Simulation summary

* AlGaIn₃AsSb₄ (Pm): PBEsol energy of mixing from In4AlAsSb4 and Ga4AlAsSb4 in the R3m structure 12.27 meV/atom
* Al₂Ga₇InAs₂Sb₈ (Pm): LDA (remark: doubtful: it includes the strain energy of another functional's geometry) energy of mixing from In4AlAsSb4 and Ga4AlAsSb4 in the R3m structure 8.678 meV/atom